| compound | space group | case | functional | remark | result |
|---|---|---|---|---|---|
| Ta2NbRu (110) | Fm-3m, cubic | slab thickness = 11.3 Å | PBEsol | - | work function 4.52 eV |
| KAs4O6Br | P6/mmm, hexagonal | neutral O monovacancy, 36 atoms per supercell | PBEsol | - | calculated widest gap near the Fermi level 2.082 eV; calculated gap between filled and empty levels 2.082 eV |
| CuAuO2 (10-10) | P6_3/mmc, hexagonal | slab thickness = 5.2 Å | PBEsol | - | work function 5.92 eV |
| ZnAl | P4/nmm | - | MN15-L | doubtful | density of states within about 0.4 eV of the Fermi level 0.324 states/eV per atom |
| Hg4S3Te | Pm, monoclinic | - | HSE06 | - | volume 28.2 Å³/atom |
| MoAl5 | P6322 | Bi substituting for Mo, 1 in 8 | r²SCAN | - | lattice constant a 4.919 Å; lattice constant c 8.951 Å; mean distance from the doped site to its 12 nearest neighbours 2.968 Å; change in volume per atom 3.277 % |
| Ti4Nb3Pt2 | - | (10-10)-cut slab, thickness t ≈ 8 Å (ordered-cell indices), Au substitution at the outermost Pt sites | HSE12s | - | calculated band gap 0.00 eV |
| Ti3Ru2Au | P4/mmm, tetragonal | neutral Au monovacancy, pure-element reservoirs, 24-atom supercell | r²SCAN | - | formation energy 1.78 eV |
| Nb6MoCr | I4/mmm | - | SevenNet-0 (machine-learned potential) | - | elastic constant C44 4.29 GPa; Poisson's ratio (Hill average) 0.474; longitudinal speed of sound in a polycrystal 4.970 km/s; transverse speed of sound in a polycrystal 1.103 km/s; elastic Debye temperature 145.1 K |
| Sr4Zn (101) | I4/m, tetragonal | slab thickness = 11.2 Å | PBEsol | - | surface energy 0.57 J/m2 |
| ThFeH6 | R-3m, rhombohedral | - | mBEEF | - | calculated widest gap near the Fermi level 2.137 eV; calculated gap between filled and empty levels 2.137 eV |
| V3Ru2Fe2 | R-3m, rhombohedral | - | SevenNet-0 (machine-learned potential) | - | elastic constant C44 28.80 GPa; Poisson's ratio (Hill average) 0.409; longitudinal speed of sound in a polycrystal 5.554 km/s; transverse speed of sound in a polycrystal 2.179 km/s; elastic Debye temperature 316.4 K |